{"compound": "A-type La2O3", "system": "pair made of Y incorporated on the La sublattice and Ge incorporated on the La sublattice (Y(La)–Ge(La)), charge 0, spin 1/2, about Cs symmetry, nucleus: La with 7 O at 2.38 to 2.78 Å, 3.93 Å from the atom with the most spin, mean of 2 alike", "method": "PBEsol on HSE06 geometries", "remark": "this charge is never the stable one; the isotropic part lacks core polarization", "isotropic ¹³⁹La hyperfine coupling a [MHz]": 11.0, "axial ¹³⁹La hyperfine coupling b (A∥ = a + 2b) [MHz]": 1.36}
{"compound": "the reaction Al(CH3CH(CH2)CH3)3(g) + 1/3 [CuI]3(g) → Cu(s) + Al(CH3CH(CH2)CH3)2I(g) + CH3C(CH2)CH3(g) + 1/2 H2(g)", "method": "optB88-vdW//rev-vdW-DF2", "remark": "this method missed its lab check, putting depositions too far uphill", "electronic reaction energy [eV]": -0.26, "reaction free energy with each gas at 1 bar (200 °C) [eV]": -1.21, "reaction free energy with each gas at 1 bar (300 °C) [eV]": -1.38, "reaction free energy with each gas at 1 bar (400 °C) [eV]": -1.55}
{"compound": "SiF3(CH2SiH3) + H3PO4 reaction leading to SiH3(CH3) + SiF3(OP(O)(OH)2) in an aqueous medium", "system": "undissociated molecules at 1 mol/L in pure water, no explicit solvent", "method": "LC-ωPBE-D3(BJ)/SMD//B3LYP-D4", "remark": "checked against only a few measurements", "Gibbs energy of reaction at 25 °C [kJ/mol]": -52.1}
{"compound": "α-quartz GeO2", "system": "Be incorporated on the Ge sublattice (Be(Ge)), in the growth that favours it most, with chemical potentials relative to the elements of -4.99 eV for Be and -3.08 eV for Ge", "method": "r²SCAN with HSE06 band edges", "remark": "not checked against measurements", "formation energy with Fermi level at valence band top (charge 0) [eV]": 4.79, "formation energy with Fermi level at valence band top (charge -2) [eV]": 10.23}
{"compound": "β-Si3N4(0001) surface with 6.0 NH2 and 6.0 NH groups per nm²", "system": "C atom (in a molecule with no bond to the surface; bonded to 4 C; one of 2 alike) of intact adsorbed 2,2,6,6-tetramethyl-3,5-heptanedione (enol), coverage 0.67 per nm²", "method": "r²SCAN ΔSCF on r²SCAN+rVV10 geometries", "remark": "its lab check passed, but had no case like this", "core-level C 1s binding energy (from the vacuum level of the adsorbate-free surface, calibrated to one measured line) [eV]": 289.94}
{"compound": "hydroxylated monoclinic HfO2(001), with 7.6 bridging OH per nm², then modified (OH replaced by F: 5.7 per nm²)", "system": "recoil ejection of HfF from the surface, kick along the outward normal to the group HfF as a whole with ligands that it shared with its neighbours, which has 4 Hf-O, 1 Hf-F and 1 F-Hf bonds to the surface and whose Hf lies 1.16 Å below the highest atom, 1.06 nm² cell at 0 K, one trajectory after a recoil of 16.4 eV, the departing fragment being the kicked atoms with any ligands that hung on them, less any that have broken away", "method": "r²SCAN molecular dynamics", "remark": "may be off, as the trajectory didn't conserve energy well", "force pulling the departing fragment back (at 13.3 fs) [eV/Å]": 6.29, "force pulling the departing fragment back (at 28.3 fs) [eV/Å]": 5.34, "force pulling the departing fragment back (at 43.3 fs) [eV/Å]": 4.96, "force pulling the departing fragment back (at 62.8 fs) [eV/Å]": 5.75, "force pulling the departing fragment back (at 85.3 fs) [eV/Å]": 5.44, "force pulling the departing fragment back (at 118.3 fs) [eV/Å]": 2.81}
{"compound": "In-Zn-O in the amorphous phase (In:Zn at. ratio 5:1)", "system": "O atom (neighbours In at 2.04 Å (which has 6 O), In at 2.09 Å (6 O), In at 2.09 Å (5 O)), defect-free, quenched sample 5, 1 eV broadening, energy scale calibrated to ZnO's measured peak", "method": "LAK with a full core hole on r²SCAN geometries", "remark": "such values missed their lab check; a learned potential made the glass", "onset of the O K-edge absorption (where the cross-section reaches 0.25 Mb) [eV]": 531.13, "centroid of the O K-edge absorption (over 528 to 548 eV) [eV]": 538.53, "peak energy of the O K-edge absorption (1st of 4 peaks) [eV]": 532.7, "peak energy of the O K-edge absorption (2nd of 4 peaks) [eV]": 537.6, "peak energy of the O K-edge absorption (3rd of 4 peaks) [eV]": 539.9, "peak energy of the O K-edge absorption (4th of 4 peaks) [eV]": 542.7}
{"compound": "alpha-CaF2", "system": "pair made of Y incorporated on the Ca sublattice and O incorporated on the F sublattice (Y(Ca)–O(F)), charge 0, atom: O with 1 Y at 2.09 Å and 3 Ca at 2.30 Å, part of the defect", "method": "PBEsol ΔSCF on r²SCAN geometries", "remark": "such values missed their lab check", "core-level O 1s binding-energy shift (relative to O on F's site at charge -1) [eV]": 1.25}
{"compound": "an N dangling bond (backed by two Si) with added F near the interface of Si3N4 on Si(001)", "system": "4.1 Å into the amorphous Si3N4 from interface 2", "method": "HISS", "remark": "one site in one model; the site was built around H, so may be tight; a lower structure may be missing; not checked against measurements", "binding energy (positive if bound) relative to a free F atom (charge 0 before and after) [eV]": 1.68, "binding energy (positive if bound) relative to a free F atom (Fermi level at the VBM of Si) [eV]": 1.56, "binding energy (positive if bound) relative to a free F atom (Fermi level at mid-gap of Si) [eV]": 0.85, "binding energy (positive if bound) relative to a free F atom (Fermi level at the CBM of Si) [eV]": 0.15}
{"compound": "HfZrO4", "space_group": "Pc", "system": "Si on Hf's site next to interstitial O, polar orthorhombic phase, Hf and Zr in alternate (001) planes, charge +1, spin 1/2, about C1 symmetry, nucleus: Hf with 7 O at 2.02 to 2.28 Å, 3.1 Å from the atom with the most spin", "method": "HSE06", "remark": "this charge is never the stable one", "net spin on the atom (in its Voronoi cell) [electrons]": 0.009, "net p spin on the atom (in its PAW sphere) [electrons]": 0.002, "net d spin on the atom (in its PAW sphere) [electrons]": 0.005}
{"compound": "amorphous La2Si2O7", "system": "reaction Si-O + H2S → Si-SH + H-O of one molecule with one Si-O bond, at one 1.61 Å bond picked for a low transition state, with the attacked Si bonded to 4 O, and the leaving O to 1 Si and 2 La at angles of 99° and 109° to the bond", "method": "r²SCAN+rVV10", "remark": "this method missed its lab check on reaction energies; a learned potential made the glass; other bonds change too; the search is unsure in glasses with a metal; the attacked bond doesn't fully break", "free energy of reaction (each gas at 1 bar, 25 °C) [eV]": 1.42, "free energy of reaction (each gas at 1 bar, 400 °C) [eV]": 2.09, "free energy of reaction (each gas at 1 bar, 900 °C) [eV]": 2.93}
{"compound": "NH2NH* → NHNH* + H* on Rh(100)", "method": "RPBE//rev-vdW-DF2", "remark": "not checked against measurements", "reaction energy (each species adsorbed separately) [eV]": -0.63}